DFT results

r2SCAN gives Nd2AuP2O (space group C2/m) an elastic constant C44 of 31.1 GPa, an elastic constant C55 of 29.4 GPa, an elastic constant C66 of 24.5 GPa, an elastic constant C15 of -13.4 GPa, an elastic constant C25 of 4.4 GPa and an elastic constant C35 of 1.3 GPa.
r²SCAN+U predicts that double perovskite Ca2CoWO6 has an elastic constant C44 of 94.0 GPa, an elastic constant C55 of 74.0 GPa, an elastic constant C66 of 58.9 GPa, an elastic constant C15 of 3.9 GPa, an elastic constant C25 of -3.1 GPa and an elastic constant C35 of 8.3 GPa.
r2SCAN gives La2YRhO6 (space group P21/c, #14) an elastic constant C44 of 61.5 GPa, an elastic constant C55 of 44.7 GPa, an elastic constant C66 of 97.9 GPa, an elastic constant C15 of -4.9 GPa, an elastic constant C25 of -0.8 GPa and an elastic constant C35 of 2.2 GPa.
r²SCAN+U predicts that WSb3(PO4)6 (space group R3, #146) has an elastic constant C11 of 81.0 GPa, an elastic constant C12 of 29.4 GPa, an elastic constant C13 of 54.9 GPa, an elastic constant C33 of 98.6 GPa, an elastic constant C44 of 42.4 GPa and an elastic constant C14 of -6.2 GPa.
r2SCAN predicts that orthorhombic CuFe2S3 has an elastic constant C44 of 25.9 GPa, an elastic constant C55 of 23.6 GPa and an elastic constant C66 of 19.1 GPa.
r²SCAN+rVV10 gives C14H30N2O14 (space group P-1, #2) an elastic constant C44 of 5.6 GPa, an elastic constant C55 of 8.9 GPa, an elastic constant C66 of 4.6 GPa, an elastic constant C14 of 6.4 GPa, an elastic constant C15 of 1.4 GPa and an elastic constant C16 of 5.4 GPa.
r2SCAN predicts that ZrTaAlC (space group P63mc, #186) has an elastic constant C11 of 328 GPa, an elastic constant C12 of 80.5 GPa, an elastic constant C13 of 104 GPa, an elastic constant C33 of 278 GPa and an elastic constant C44 of 131 GPa.
r2SCAN predicts that LaZr9O20 (space group P1, #1) has an elastic constant C45 of -5.1 GPa, an elastic constant C46 of -17.1 GPa and an elastic constant C56 of -8.3 GPa.
r2SCAN predicts that CaTiS3 (space group P1) has an elastic constant C11 of 102 GPa, an elastic constant C12 of 19.0 GPa, an elastic constant C13 of 11.7 GPa, an elastic constant C22 of 65.3 GPa, an elastic constant C23 of 25.9 GPa and an elastic constant C33 of 64.7 GPa.
r2SCAN predicts that Sr2RhIrAl4 (space group Amm2) has an elastic constant C11 of 127 GPa, an elastic constant C12 of 57.9 GPa, an elastic constant C13 of 33.3 GPa, an elastic constant C22 of 155 GPa, an elastic constant C23 of 18.4 GPa and an elastic constant C33 of 88.9 GPa.
r²SCAN+rVV10 predicts that La6P5Te (space group C2/m, #12) has an elastic constant C11 of 132 GPa, an elastic constant C12 of 40.1 GPa, an elastic constant C13 of 54.0 GPa, an elastic constant C22 of 133 GPa, an elastic constant C23 of 53.8 GPa and an elastic constant C33 of 119 GPa.
r²SCAN+rVV10 predicts that In3Te2 (space group R-3m) has an elastic constant C11 of 62.2 GPa, an elastic constant C12 of 24.6 GPa, an elastic constant C13 of 25.9 GPa, an elastic constant C33 of 57.4 GPa, an elastic constant C44 of 30.7 GPa and an elastic constant C14 of -11.0 GPa.